GGA-PBEsol gives UPt2GaSi (space group P4/nmm) a volume of 17.3 Å3/atom.
r²SCAN+rVV10 predicts that monoclinic RbAu<sub>2</sub>Br<sub>5</sub>Cl<sub>2</sub> (space group C2/c) (spin polarisation off) has a theoretical energy band gap of 1.04 eV.
HSE predicts that triclinic Re<sub>2</sub>TeSe<sub>3</sub> (space group P-1) has a theoretical min. direct gap of 1.60 eV.
GGA-PBE gives rhombohedral Mg<sub>3</sub>O(BO<sub>3</sub>)Br (space group R3m) a magnetic moment of 0.00 μB/atom.
r²SCAN+U+rVV10 gives rhombohedral InVBr<sub>3</sub> (space group R-3c) a ΔH<sub>f</sub> of -0.95 eV per atom.
HSEsol predicts that monoclinic KSbS<sub>2</sub> (space group C2/c) has a ΔH<sub>f</sub> of -0.80 eV per atom.
r²SCAN+rVV10 gives orthorhombic CsMnPO<sub>4</sub> (space group Pna2<sub>1</sub>) a magnetic moment of 0.00 μB/atom.
r²SCAN gives Hg9Te (space group P21) a theoretical density of 10.76 g cm⁻³, a cohesive energy of 0.66 eV per atom and a density of states at the Fermi energy of 0.15 per eV per atom.
PET-MAD corrected by r²SCAN gives dolomite-type SrSn(BO3)2 (space group R-3) (temperature: 1200) an average coefficient of linear thermal expansion between 300 K and 1200 K from MD simulations using a DFT-corrected machine-learning potential of 8.2 ppm/°C, an axial CTE anisotropy α<sub>max</sub> − α<sub>min</sub> (300–1200 K, MD with a DFT-corrected potential) of 3.2 ppm/°C and a magnitude of the mean linear thermal expansion coefficient from 300 to 1200 K of 8.2 ppm/°C.
r²SCAN predicts that orthorhombic Mn<sub>3</sub>Co<sub>6</sub>Sn<sub>2</sub>As (space group Cmcm) has a volume of 12.9 Å3/atom.
HSEsol predicts that CdInAlTe4 (space group I-4) has a theoretical min. direct gap of 2.13 eV, a theoretical density of 5.51 g cm⁻³ and a ΔE vs. competing phases of -2 meV/atom.
r²SCAN+rVV10 gives orthorhombic Ca<sub>2</sub>MnN<sub>3</sub> (space group Immm) a ΔH<sub>f</sub> of -0.69 eV per atom.
r²SCAN+rVV10 predicts that galena (PbS) has a K of 61 GPa, a shear modulus of 33 GPa and a Young's modulus E of 84 GPa. When PbS (Fm-3m) is measured, the bulk modulus is 62.2 GPa (300 K), the shear modulus is 33 GPa (cubic, 293 K, polycrystal average from single-crystal data) and the Young's modulus is 70.2 GPa (300 K, from measured sound speeds, ultrasonic pulse-echo).
r²SCAN predicts that rhombohedral TlBiF<sub>4</sub> (space group R-3m) has a volume of 18.3 Å3/atom.
r²SCAN+U gives orthorhombic Fe<sub>2</sub>OF<sub>4</sub> (space group Ima2) a largest site-resolved magnetic moment of 4.07 μB, a μ<sub>0M</sub> of 0.00 T and a ferromagnetic stabilization energy relative to the lowest competing magnetic order of -222 meV per magnetic atom.
r²SCAN predicts that tetragonal GdRuSi (space group P4/nmm) has a bulk modulus of 100 GPa.
r²SCAN predicts that trigonal PbGe<sub>2</sub>O<sub>6</sub> (space group P312) has a theoretical density of 7.90 g cm⁻³, a ΔE vs. competing phases of 274 meV/atom and a cohesive energy of 4.34 eV per atom.
r²SCAN+rVV10 gives rhombohedral AlCrO<sub>3</sub> (space group R32) a volume of 9.0 Å3/atom.
r²SCAN gives LiEuCdIn (space group F-43m) a ΔH<sub>f</sub> of -0.42 eV per atom.
r²SCAN+U+rVV10 gives orthorhombic CoCr<sub>2</sub>Br<sub>6</sub> (space group Pnnm) a theoretical density of 4.56 g cm⁻³.
r²SCAN+rVV10 gives CsCl-type TlI (space group Pm-3m) a ΔH<sub>f</sub> of -0.71 eV per atom. As measured, TlI (Cmcm) has a formation enthalpy of -123.8 kJ/mol (298 K).
r²SCAN predicts that LaPdO3 (space group R-3c, no. 167) has a theoretical density of 7.58 g cm⁻³, a ΔE vs. competing phases of 62 meV/atom, a cohesive energy of 5.44 eV per atom and a density of states at the Fermi energy of 0.30 per eV per atom.
r²SCAN+D3 predicts that (N2S3)(AsF6)2 (space group P1) has a ΔH<sub>f</sub> of -1.60 eV per atom.
r²SCAN predicts that V2O3(OH) (space group Pm) has a largest site-resolved magnetic moment of 1.24 μB, a μ<sub>0M</sub> of 0.56 T, a Fermi-level spin polarization magnitude of 100 % and a ferromagnetic stabilization energy relative to the lowest competing magnetic order of 64 meV per magnetic atom.